Q: What does DFT-r2SCAN give for the Mg-Pt-Ga compound MgPt₆Ga₈ [R3̄]?
A: The ħω_p is 4.96 eV, the root mean square (RMS) electron velocity on the Fermi surface is 8.55 ×10⁵ m/s, the product of resistivity and mean free path is 18.1 ×10⁻¹⁶ Ω m², the minimum plasma frequency is 4.35 eV, the highest plasma frequency ω_p in any direction is 5.24 eV and the ρ × λ (best axis) is 16.7 ×10⁻¹⁶ Ω m².

Task: estimate the DFT-r2SCAN result for SrTiNiP2 [I-4m2].
Answer: ħω_p 0.39 eV, root mean square (RMS) electron velocity on the Fermi surface 1.26 ×10⁵ m/s, product of resistivity and mean free path 451 ×10⁻¹⁶ Ω m², minimum plasma frequency 0.34 eV, highest plasma frequency ω_p in any direction 0.46 eV and ρ × λ (best axis) 319 ×10⁻¹⁶ Ω m²

Task: estimate the DFT-r2SCAN result for the Hf-Zr-Pt compound HfZrPt [Pnma].
Answer: ħω_p 2.03 eV, root mean square (RMS) electron velocity on the Fermi surface 2.22 ×10⁵ m/s, product of resistivity and mean free path 30.5 ×10⁻¹⁶ Ω m², minimum plasma frequency 1.56 eV, highest plasma frequency ω_p in any direction 2.58 eV and ρ × λ (best axis) 21.2 ×10⁻¹⁶ Ω m²

Task: estimate the DFT-r2SCAN result for the Ba-Pd-Ga-Sn compound Ba₂Pd₃Ga₄Sn [P4̄m2].
Answer: ħω_p 3.75 eV, root mean square (RMS) electron velocity on the Fermi surface 4.69 ×10⁵ m/s, product of resistivity and mean free path 17.3 ×10⁻¹⁶ Ω m², minimum plasma frequency 2.17 eV, highest plasma frequency ω_p in any direction 4.33 eV and ρ × λ (best axis) 13.2 ×10⁻¹⁶ Ω m²

Q: What does DFT-r2SCAN give for the V-Ru-Pt compound V₃Ru₂Pt₃ [Immm]?
A: The ħω_p is 2.73 eV, the root mean square (RMS) electron velocity on the Fermi surface is 2.30 ×10⁵ m/s, the product of resistivity and mean free path is 18.5 ×10⁻¹⁶ Ω m², the minimum plasma frequency is 1.94 eV, the highest plasma frequency ω_p in any direction is 3.17 eV and the ρ × λ (best axis) is 15.2 ×10⁻¹⁶ Ω m².

Task: estimate the DFT-r2SCAN result for the ruthenium zinc germanide Ru₂Zn₂Ge [P4/mbm].
Answer: ħω_p 2.66 eV, root mean square (RMS) electron velocity on the Fermi surface 2.77 ×10⁵ m/s, product of resistivity and mean free path 23.0 ×10⁻¹⁶ Ω m², minimum plasma frequency 1.96 eV, highest plasma frequency ω_p in any direction 3.68 eV and ρ × λ (best axis) 13.5 ×10⁻¹⁶ Ω m²

Q: What does DFT-r2SCAN give for the Sc-Pt-Au compound Sc₃Pt₂Au [P4/mmm]?
A: The ħω_p is 6.24 eV, the root mean square (RMS) electron velocity on the Fermi surface is 6.92 ×10⁵ m/s, the product of resistivity and mean free path is 9.04 ×10⁻¹⁶ Ω m², the minimum plasma frequency is 5.24 eV, the highest plasma frequency ω_p in any direction is 6.69 eV and the ρ × λ (best axis) is 8.16 ×10⁻¹⁶ Ω m².

Q: What does DFT-r2SCAN give for the Mg-Ni-Al compound MgNi₃Al₉ [C2/m]?
A: The ħω_p is 4.26 eV, the root mean square (RMS) electron velocity on the Fermi surface is 6.30 ×10⁵ m/s, the product of resistivity and mean free path is 18.4 ×10⁻¹⁶ Ω m², the minimum plasma frequency is 4.12 eV, the highest plasma frequency ω_p in any direction is 4.46 eV and the ρ × λ (best axis) is 16.9 ×10⁻¹⁶ Ω m².